Computed values

compound  case  method  remark  bond-breaking enthalpy at 298 K [kJ mol⁻¹]
the gas-phase reaction Mg(mmp)2 → Mg(mmp) + mmp  mmp: 1-methoxy-2-methyl-2-propoxo  ωB97M(2)//PBE0-D3(BJ)  not checked against measurements  481.6